Calculated properties

## O_C at the TiC(111)/4H-SiC(0001̄) interface, incorporated dose: 3.05x10^14 at/cm2
DFT-r2SCAN results
remark: the cell has a built-in field; a lone dopant may differ; an idealized interface; this method failed its lab check on Si and Ge
electron barrier: 0.50 eV
hole barrier: 2.10 eV

## tetragonal CrO₂ (100)/monoclinic Pb₂O₃ (101̄) interface
r2SCAN+rVV10 with HSE06 band edges results
remark: this method failed a lab check: a barrier's change between two metals on one substrate
electron barrier: 0.68 eV
hole barrier: 1.30 eV

## Fe (110) coating on Hf-terminated SrHfO₃ (101)
r2SCAN+rVV10 with HSE06 band edges results
electron barrier: 2.48 eV

## TiN on CdS(10-10)
r2SCAN with HSE06 band edges results
remark: this method failed a lab check: a barrier's change between two contacts on one III–V crystal; this method failed a lab check: a barrier's change between two nitrides or other such compounds on Si or Ge
electron barrier: 0.07 eV
hole barrier: 2.09 eV

## Si (111)–Mg₂La interface
r2SCAN with HSE06 band edges results
remark: this method failed its lab check
electron barrier: 0.34 eV
hole barrier: 0.78 eV

## cubic DyH₂ (111)/rhombohedral RbLaO₂ (0001) interface
r2SCAN+rVV10 with HSE06 band edges results
remark: this method failed a lab check: a barrier's change between two metals on one substrate; 4f levels left out
electron barrier: 4.01 eV
hole barrier: 0.73 eV

## monoclinic MoO₂ (010)/SnSe (100) (Pnma) interface
r2SCAN+rVV10 with HSE06 band edges results
remark: this method failed a lab check: a barrier's change between two metals on one substrate
electron barrier: 1.01 eV
hole barrier: -0.02 eV

## CuAl2 on β-Ga2O3(100)
r2SCAN with HSE06 band edges results
remark: this method failed its lab check
electron barrier: 0.09 eV
hole barrier: 4.10 eV

## ZrRu on α-Ga2O3(0001)
r2SCAN with HSE06 band edges results
remark: this method failed its lab check
electron barrier: 0.04 eV
hole barrier: 4.58 eV

## CoSi on BeTe(001)
r2SCAN with HSE06 band edges results
remark: this method failed a lab check: a barrier's change between two contacts on one III–V crystal; this method failed a lab check: a barrier's change between two nitrides or other such compounds on Si or Ge
electron barrier: 2.09 eV
hole barrier: 0.32 eV

## Sb (0001) coating on corundum-type In₂O₃ (0001)
r2SCAN+rVV10 with HSE06 band edges results
electron barrier: 0.27 eV

## hexagonal Y₅Ge₃ (0001)/SiO₂ (101) (I4̄2d) interface
r2SCAN+rVV10 with HSE06 band edges results
remark: this method failed a lab check: a barrier's change between two metals on one substrate
electron barrier: 1.32 eV
hole barrier: 6.51 eV

## tetragonal PdHg (101)/orthorhombic PtO₂ (110) interface
r2SCAN+rVV10 with HSE06 band edges results
remark: this method failed a lab check: a barrier's change between two metals on one substrate
electron barrier: 0.98 eV
hole barrier: 1.14 eV

## GaN (101̄0)–V₃B₂ interface
r2SCAN with HSE06 band edges results
remark: this method failed its lab check
electron barrier: 0.89 eV
hole barrier: 2.27 eV

## hexagonal SrAg₅ (0001)/tetragonal NiSi₃P₄ (101) interface
r2SCAN+rVV10 with HSE06 band edges results
remark: this method failed a lab check: a barrier's change between two metals on one substrate
electron barrier: 0.62 eV
hole barrier: 0.30 eV

## PdZn on Ge(001)
r2SCAN with HSE06 band edges results
remark: this method failed its lab check
electron barrier: 0.59 eV
hole barrier: 0.06 eV

## InGaP₂ (001)–NbCrN interface
r2SCAN with HSE06 band edges results
remark: this method failed its lab check
electron barrier: 0.74 eV
hole barrier: 0.99 eV

## cubic RuAl (110)/β-Ba₂TiO₄ (101̄) interface
r2SCAN+rVV10 with HSE06 band edges results
remark: this method failed a lab check: a barrier's change between two metals on one substrate
electron barrier: 2.31 eV
hole barrier: 3.45 eV

## tetragonal Hf₃Si₂ (100)/tetragonal SnO₂ (100) interface
r2SCAN+rVV10 with HSE06 band edges results
remark: this method failed a lab check: a barrier's change between two metals on one substrate
electron barrier: -0.48 eV
hole barrier: 3.34 eV

## Ibam V6Si5(110) on Pnna BiTaO4(010)
r2SCAN+rVV10 with HSE06 band edges results
remark: this method failed a lab check: a barrier's change between two metals on one substrate
electron barrier: 1.60 eV
hole barrier: 2.61 eV

## ZnTe (001)–ScIr₂ interface
r2SCAN with HSE06 band edges results
remark: this method failed its lab check
electron barrier: 1.26 eV
hole barrier: 0.70 eV

## Pm-3m Sr3SnO(100) on Fm-3m MgS(100)
r2SCAN+rVV10 with HSE06 band edges results
remark: this method failed a lab check: a barrier's change between two metals on one substrate
electron barrier: 0.85 eV
hole barrier: 2.98 eV

## cubic Mo₃Ga (110)/CaFe2O4-type SrY₂O₄ (001) interface
r2SCAN+rVV10 with HSE06 band edges results
remark: this method failed a lab check: a barrier's change between two metals on one substrate
electron barrier: 0.90 eV
hole barrier: 4.40 eV

## a-Ga₀.₈Hf₀.₂O₁.₆/Ge heterojunction
r2SCAN with hybrid band edges results
remark: a learned potential made the glass; this method failed its lab check
electron barrier: 0.815 eV
hole barrier: 3.643 eV